Simulation summary

Q: What does r2SCAN with HSE06 band edges give for a Cl(O) center in hexagonal lithium peroxide (Li2O2) [P-62m] (Wyckoff 2e, x = 0, y = 0, z = 0.31)?
A: The full width at half maximum of the emission band at 300 K for electron capture at charge 0 is 0.87 eV.

Q: What does r2SCAN with HSE06 band edges give for a V(Be) center in tetragonal cadmium beryllium sulfide (CdBeS2) [I-42d]?
A: The full width at half maximum of the emission band at 300 K for electron capture at charge -1 is 0.40 eV.

Task: estimate the r2SCAN with HSE06 band edges result for a Sb(Ge) center in tetragonal LiGeBO4 [I-4] (remark: further charges may be stable).
Answer: luminescence band width at 300 K for capture of a hole by the defect with charge -1 0.81 eV

Task: estimate the r2SCAN with HSE06 band edges result for Cl on O's site in TbPO4 [I41/amd].
Answer: luminescence band width at 300 K for capture of a hole by the defect with charge -1 0.91 eV

Q: What does r2SCAN with HSE06 band edges give for N on O's site in Hf3SnO8 [P2] (site 2e at 0.23 0.92 0.33)?
A: The full width at half maximum of the emission band at 300 K for electron capture at charge 0 is 0.67 eV.

Task: estimate the HSE06 result for a Rh(Hf) center in o-hafnium oxide [Pca21].
Answer: luminescence band width at 300 K for capture of a hole by the defect with charge -2 0.73 eV

Q: What does r2SCAN with HSE06 band edges give for a Ca(W) center in rhombohedral tricalcium tungstate (Ca3WO6) [R-3] (Wyckoff 3b, (x, y, z) = (0, 0, 0.5)) (remark: further charges may be stable)?
A: The full width at half maximum of the emission band at 300 K for electron capture at charge -1 is 0.47 eV.

Task: estimate the r2SCAN with HSE06 band edges result for a N(O) center in orthorhombic strontium zinc oxide (SrZn2O3) [Immm] (crystallographic position 4j, x/a = 0.5, y/b = 0, z/c = 0.2).
Answer: full width at half maximum of the emission band at 300 K for electron capture at charge 0 0.55 eV

Task: estimate the r2SCAN with HSE06 band edges result for a S(i) center in sulvanite (Cu3VS4).
Answer: luminescence band width at 300 K for capture of a hole by the defect with charge -1 0.19 eV

Task: estimate the DD-RSH-CAM result for a Si(Al) center in YAG (YAG) (on the 24d position, fractional coordinates 0.38, 0, 0.25) (remark: further charges may be stable).
Answer: luminescence band width at 300 K for capture of a hole by the defect with charge 0 0.67 eV

Task: estimate the r2SCAN+rVV10 with HSE06 band edges result for a N(C) center in monoclinic pentacene (C22H14) [P21] (position 2a, x/a = 0.4, y/b = 0.46, z/c = 0.58).
Answer: full width at half maximum of the emission band at 300 K for electron capture at charge +1 0.35 eV

Q: What does DD-RSH-CAM give for interstitial H in ilmenite-type ZnTiO3 [R-3]?
A: The luminescence band width at 300 K for capture of a hole by the defect with charge 0 is 0.74 eV.